| formula | space group | method | result |
|---|---|---|---|
| CuIrRh3 | P-1, triclinic | r2SCAN | density of states at the Fermi energy including spin-orbit interaction 1.10 per eV per atom; atomization energy per atom with SOC 5.19 eV per atom |
| PbRh6U | P4/mmm, tetragonal | r2SCAN | g(EF) 0.78 per eV per atom |
| Bi2Mg2Sr | P-3m1, trigonal | r²SCAN+rVV10 | electron effective mass mn* (density of states) 0.28 mₑ; effective density of states in the conduction band at room temperature 3.7e+18 per cm³; energy difference between the first and second conduction bands 0.30 eV; effective mass (holes) 0.44 mₑ; density of states effective mass of holes 0.96 mₑ; effective density of states at the valence band edge at room temperature 2.3e+19 per cm³ |
| CeFSe | P4/nmm, tetragonal | r2SCAN | maximum local spin magnetic moment μ_spin within a sphere 0.97 Bohr magnetons |
| Fe3Ir12Mn | P4/mmm, tetragonal | r2SCAN | formation energy per atom -0.12 eV per atom |
| CrFe6Mn2 | C2/m, monoclinic | r2SCAN | magnitude of CQ(Mn) 14.1 MHz; highest pure quadrupole resonance frequency of manganese 4.03 MHz |
| CaNiO9P2Sn | Pnma, orthorhombic | r²SCAN+U | Ni 3d orbital occupancy per atom 8.2; barycentre of the filled part of the Ni 3d band referenced to the valence band edge Ev -2.24 eV; Sn 5s orbital occupancy per atom 0.6; barycentre of the filled part of the Sn 5s band referenced to the valence band edge Ev -7.84 eV; Sn 5p orbital occupancy per atom 0.9; barycentre of the filled part of the Sn 5p band referenced to the valence band edge Ev -5.59 eV |
| Ta4Cr3Mn | P4/mmm | r2SCAN | formation energy per atom 0.03 eV per atom |
| BaFe2GdO5 | Pmma, orthorhombic | r²SCAN+U | slope of Eg versus pressure -20.7 meV/GPa; theoretical bandgap volume deformation potential αV 2.80 eV; theoretical V(∂Eg^dir/∂V) 2.93 eV; log-log slope of magnetic moment versus volume 0.10; K 135 GPa |
| BaLiP | P63/mmc, hexagonal | r²SCAN+rVV10 | effective mass of holes in the a–b plane 0.64 mₑ; c-axis hole mass mh,c 0.53 mₑ |
| wurtzite-stannite Ag2HgSe4Sn | - | r²SCAN+rVV10 | bulk modulus B 45 GPa |
| CsBaCoF6 | Imma | r²SCAN+U | maximum local spin magnetic moment μ_spin within a sphere 3.13 Bohr magnetons; average spin splitting within 1 eV below the valence band maximum 0.015 eV; average spin splitting in the lowest 1 eV of unoccupied states 0.007 eV; energy change from the most favourable altermagnetic order to the most favourable competing order 0.5 meV per magnetic atom |